HSE06 on r2SCAN geometries run on amorphous form of InGaZnO4, O atom (bonded to 3 In at 2.02 to 2.21 Å), defect-free, quenched sample 4 (remark: such values missed their lab check; a learned potential made the glass) finished: quadrupole coupling C_Q of ¹⁷O = 5.57 MHz